DFT results

| Crystal | Space group | System | Method | Remark | Result |
|---|---|---|---|---|---|
| Bi₂Al₄O₉ | Pbam, No. 55 | arsenic substituting for oxygen (site 3 of 4), site fraction 1/18 | DFT (LDA) | - | total spin magnetic moment of the cell 1 μB; maximum spin magnetic moment on a single atom 0.277 μB |
| HfZrN₂O | I4mm, No. 107 | neutral zirconium-site vacancy, calculated in a cell of 25 atoms | DFT (PBEsol) | doubtful: the moment doesn't fit the electron count, so bands are partly filled on this k-mesh | total spin magnetic moment of the cell 2.938 μB; maximum spin magnetic moment on a single atom 0.371 μB |
| Cs2LiCrI6 | P-3m1 | neutral O interstitial, 30-atom cell | DFT (PBEsol) | - | total spin magnetic moment of the cell 11 μB; maximum spin magnetic moment on a single atom 3.077 μB |
| Cd₃Zn₅S₅Se₃ | Cm, No. 8 | neutral zinc-site vacancy (site 4 of 5), calculated in a cell of 32 atoms | r2SCAN+D3(BJ)-ATM | doubtful | total spin magnetic moment of the cell 0.222 μB; maximum spin magnetic moment on a single atom 0.102 μB |
| PdBi2MnO6 | R3 | Fe substituting for Mn, 1 in 4 | DFT (r2SCAN) | not the ground state; doubtful: the cells may be in different spin or electronic states, so their differences needn't come from the stated change | total spin magnetic moment of the cell 17 μB |
| β-Ga₂O₃ | C2/m, No. 12 | nickel substituting for gallium (6-fold site), with 8.33% nickel | DFT (LDA) | - | total spin magnetic moment of the cell 1 μB; maximum spin magnetic moment on a single atom 0.709 μB |
| CsB₃H₈ | Cmcm, No. 63 | carbon substituting for boron (5-fold site), site fraction 1/18 | DFT (r2SCAN) | - | total spin magnetic moment of the cell 1 μB; maximum spin magnetic moment on a single atom 0.085 μB |
| Ag3TaSe2Te2 | Cmm2 | neutral Se-on-Ag antisite (site 1 of 2), 32-atom cell | Hartree-Fock | - | total spin magnetic moment of the cell 1 μB; maximum spin magnetic moment on a single atom 0.352 μB |